First-principles data

According to transition-state theory on ωB97M-V//r2SCAN+rVV10, the reaction Ru(acac)2(CO)2 → Ru(acac)2(CO)* + CO (Ru(acac)2(CO)2 = bis(acetylacetonato)dicarbonylruthenium) on methylated a-SiO2 (SiOCH model) with 2.8 Si-CH3 and 1.4 OH per nm² (1.45 nm² cell, gas at 10 Pa) (remark: r2SCAN+rVV10 missed its lab check on sticking probabilities; one patch of a glass that a learned potential made; the slab may have a lower form; with estimated vibrations) has a log10 of the forward rate constant from the adsorbed state (s⁻¹) at 250 °C of -0.9.
According to HSE06 on r2SCAN geometries, a Ga atom (bonded to 4 O; 3.29 Å from the defect) at interstitial H (charge +1; as a hydroxyl; nearest metals Ga at 2.4 Å, In at 2.6 Å, In at 2.7 Å, In at 2.9 Å and In at 3.0 Å) in amorphous InGaZnO_x (In/Ga/Zn molar ratio 1/2/1) (remark: such values missed their lab check; a learned potential made the glass) has a C_Q(⁷¹Ga) of 20.7 MHz.
According to r2SCAN-D4/SMD//B3LYP-D4, the breaking of the Ge-Sn bond in a cluster model of GeSn, GeF3-SnH3, on reaction with HF2⁻ in the aqueous phase (3 further explicit waters, etchant at 1 mol/L, associative path) (remark: this method missed its lab check) has a free-energy change for forming the third intermediate (cleaved bond, new group at the reaction centre) from the separated reactants at 25 °C of 81.2 kJ/mol, a Gibbs free energy of the fourth transition state (H transfer) relative to the separated reactants at 25 °C of 88.1 kJ/mol and a Gibbs free energy of the product complex relative to the separated reactants at 25 °C of -37.4 kJ/mol.
At the transition-state theory on HSE06-D3(BJ)//r2SCAN+rVV10 level, the reaction O-H* + O-Hf(NEtMe)3* → (O)2Hf(NEtMe)2* + HNEtMe (later ligand exchange; following O-H* + Hf(NEtMe)4 → O-Hf(NEtMe)3* + HNEtMe; the grafted Hf is bonded to two O and one OH of the surface) on amorphous HfO2 with a surface OH concentration of 6.7 per nm² (1.19 nm² cell) (remark: r2SCAN+rVV10 missed its lab check on barriers; one patch of a glass that a learned potential made; the products lie above the transition state) shows a lg(k/s⁻¹), path start → TS, at 100 °C of 9.4, a lg(k/s⁻¹), path start → TS, at 200 °C of 10.0, a lg(k/s⁻¹), path start → TS, at 300 °C of 10.4 and a lg(k/s⁻¹), path start → TS, at 400 °C of 10.6.
According to HSE06 (partly with r2SCAN force constants) + T-matrix and Boltzmann transport, a vacancy on O's site in ZnInGaO4 (R3m) (ordered model, (1 Ga + 3 In)-coordinated O site, charge +2, no free-carrier scattering, 1e20 defects/cm³) (remark: the same calculation in r2SCAN missed its lab check on dopants that give free carriers; the defect's scattering is probably a little low; the real, disordered material conducts heat much less well; a lower structure may have been missed; this charge state may not be the stable one) has a phonon thermal conductivity normal to the c-axis at 300 K of 23.6 W/m-K and a κph(300 K) along c of 17.1 W/m-K.
According to r2SCAN, a freestanding [100]-oriented nanowire, 1.04 nm in diameter, of CoSi2 (No. 225) (36 atoms per repeat, as Co12Si24) (remark: this method missed its lab check on elements' work functions; magnetic here, unlike the bulk, perhaps spuriously) has a Φ of 4.46 eV.
At the r2SCAN level, the Rh_Cu-C_i pair in Cu (No. 225) (108-site supercell, 3.09 Å apart, sharing 3 host neighbours, C beside 6 Cu) shows a V_rel(pair) − ΣV_rel(isolated defects) of -0.4 Å3, a maximum host-atom displacement of 0.14 Å, a q_Bader(Rh) of -0.40 e, a minimum Rh-Cu distance of 2.54 Å, an off-center displacement of Rh of 0.03 Å and a q_Bader(C) of -0.92 e.
At the r2SCAN+rVV10//rev-vdW-DF2 level, the reaction Ru(PF2)2(PF3)2* → Ru(PF2)2(PF3)* + PF3* on Ru(0001) (remark: the same calculation in rev-vdW-DF2 missed its lab check) shows a transition-state energy relative to the adsorbed reactant of 0.57 eV.
According to scalar-relativistic ωB97M-V, a two-atom system of uncharged Se and Te in free space (lowest electronic state found, head-on collision, by centre-of-mass energy) (remark: not checked against measurements) has a minimum internuclear distance at a collision energy of 1000 eV of 0.673 Å and a minimum internuclear distance at a collision energy of 3000 eV of 0.4742 Å.
According to r2SCAN+rVV10, antipolar orthorhombic HfO2 (Pbca) with 12.5% of the cations replaced by Al and 6.25% of the anions by F (stress-free, one quasi-random Hf28Al4O60F4 cell) (remark: not checked against measurements; a more distorted form of the stress-free polar phase is lower) has an energy relative to the polar orthorhombic Pca2_1 phase of -2.5 meV per formula unit.
At the LC-ωPBE-D3(BJ)/SMD//B3LYP-D4 level, the aqueous reaction Si(CH3)4 + H2O → CH4 + Si(OH)(CH3)3 (undissociated molecules at 1 mol/L in pure water, no explicit solvent) (remark: checked against only a few measurements) shows a change in Gibbs energy on reaction at 25 °C of -95.4 kJ/mol.
According to B3LYP-D4/C-PCM, aqueous Sn-O scission with F⁻ as the etching species (Sn(OH)3-OSn(OH)3 cluster for SnO2) (6 further explicit waters, etchant at 1 mol/L, a path on which the metal first binds the new group) (remark: this method missed its lab check; rough, as its top isn't a saddle; a lower path may exist; the metal has fewer neighbors than in many solids, so may react far more easily than its film; the metal may hold too few waters; ωB97M-V's barriers on metals are below measured ones; forms with a further bridge, which can be much lower, were left out) has a Gibbs free energy rise ΔG (25 °C, between the two barrier-defining points of ωB97M-V) of 70.5 kJ/mol.
At the ωB97M-V//ωB97X-D3(BJ) level, gaseous ZrBr3 (name: zirconium tribromide) shows a Zr 4d contribution to the orbital from which the electron is removed in vertical ionisation of 73 %, a Zr 5s contribution to the orbital from which the electron is removed in vertical ionisation of 21 %, a proportion of the orbital losing an electron on vertical ionization that is not described by the free atoms' occupied shells of 5 % and a hole-orbital RMS radius (vertical ionisation) of 1.5 Å.
At the r2SCAN+rVV10 level, tetragonal (P42/nmc) ZrO2 with Si on 18.8% of the cation sites (stress-free, one quasi-random Zr26Si6O64 cell) (remark: not checked against measurements; the tetragonal cell is distorted, and is tetragonal only on average) shows an average high-frequency dielectric constant ε∞ of 4.73.
At the DD-r2SCAN level, the Sc_{Ga}–V_{Ga} center in wurtzite GaN (No. 186) (net spin 3 μB at charge 0 and 2 μB at charge -1) (remark: the spin is unsure) shows a configuration-coordinate difference ΔQ between the q = 0 and q = -1 equilibrium geometries of 1.95 amu^½ Å and a maximum atomic displacement between charge states 0 and -1 of 0.13 Å.
At the ωB97M-V//ωB97X-D3(BJ) level, the gas-phase dissociation BMe2(OAc) → BMe2 + OAc (remark: not checked against measurements) shows a bond dissociation energy (BDE) at 0 K of 5.83 eV.
At the rev-vdW-DF2 level, surface scission of the Al–CH3CH(CH2)CH3 bond, Al(CH3CH(CH2)CH3)* → Al* + CH3CH(CH2)CH3*, on RhAl(110) with mixed Al/Rh termination (remark: this method puts whole depositions too far uphill) shows a ΔE_rxn (species adsorbed separately) of 0.83 eV.
At the r2SCAN+rVV10 on rescaled rev-vdW-DF2 geometries level, C substituting for one Si atom at a depth of 0.4 Å in Sc-terminated ScSi(010) (axes c < a < b) (remark: the same calculation in rev-vdW-DF2 missed its lab check on pure metals; reference state: run without spin, though it may be magnetic) shows a segregation energy E_seg with respect to the same type of site at a depth of 5.4 Å (negative if this site is favoured) of 0.01 eV.
According to r2SCAN, a Ga atom (bonded to 5 O; 2.38 Å from the defect) at an O vacancy holding one H (charge -1; as H on metal; the missing O was bonded to 2 In and 1 Ga; nearest metals In at 2.0 Å, In at 2.3 Å, Ga at 2.4 Å, Ga at 3.0 Å and Zn at 3.5 Å) in amorphous InGaZnO_x (In/Ga/Zn molar ratio 3/1/2) (remark: such values missed their lab check; a learned potential made the glass; metals trap two of the electrons, and in HSE06 such forms are almost never as stable as charge +1) has a C_Q(⁷¹Ga) of 21.0 MHz and a quadrupolar asymmetry of 0.69.
At the r2SCAN+rVV10//rev-vdW-DF2 level, an adlayer of CH3 on W(110) (1.14 nm² cell) shows a mean adsorption energy (per adsorbate, negative for favorable adsorption) at a surface density of 12.3 nm⁻² of -1.65 eV.
According to transition-state theory with Eckart tunneling on r2SCAN-D4//ωB97X-D3(BJ), the gas-phase formation of RhH(CO)2 and SiH3SiH2Cl from RhCl(CO)2 and Si2H6 via ligand exchange (remark: not checked against measurements; one step's saddle wasn't found in DFT; overstated, as the saddle lies below the reactants; the pair may be trapped as a complex) has a log10 of the high-pressure-limit rate constant (cm³ molecule⁻¹ s⁻¹) at 100 °C of -9.9, a log10 of the high-pressure-limit rate constant (cm³ molecule⁻¹ s⁻¹) at 200 °C of -9.8, a log10 of the high-pressure-limit rate constant (cm³ molecule⁻¹ s⁻¹) at 300 °C of -10.1 and a log10 of the high-pressure-limit rate constant (cm³ molecule⁻¹ s⁻¹) at 400 °C of -10.7.
According to r2SCAN+rVV10, bis(ethylcyclopentadienyl)ruthenium adsorbed on a full inhibitor layer of isopropanol (bound by iPrOH → C3H7O* + ½ H2; 5.0 per nm²) on TiN(100) (clean surface) (1.78 nm² cell) (remark: its electronic state is in doubt) has a minimum molecule–inhibitor H–H distance of 2.26 Å, a Δz of the precursor's Ru from the undisturbed layer's top heavy atom, positive above it of 4.0 Å and an adsorbate net charge from Bader analysis of 0.00 e.
At the HSE06 level, P42/nmc tetragonal HfO2, Ni on 3.12% of cation sites, compensating O vacancies on 1.56% of O sites (stress-free, one quasi-random Hf31NiO63 cell) (remark: not checked against measurements; the tetragonal cell is distorted, and is tetragonal only on average) shows a shortest pseudocubic lattice parameter of 5.071 Å, a median of the three pseudocubic lattice parameters of 5.073 Å and a largest of the three pseudocubic cell lengths of 5.177 Å.
According to RPBE//rev-vdW-DF2, the surface reaction CH3OH* → CH3O* + H* on the Si-terminated IrSi(011) surface (axes b < a < c) has a transition-state energy relative to the adsorbed reactant of 0.27 eV and an Ea,app (from the gas-phase reactant) of -0.11 eV.